[GGA-PBEsol] SrIn2As2 [P6_3/mmc]: average volume per atom = 28.0 Å^3/atom
[SevenNet-0 (machine-learned potential)] Fe6PtNi [P4/mmm], uniaxially strained by -1.5% along [100]: average volume per atom = 12.3 Å^3/atom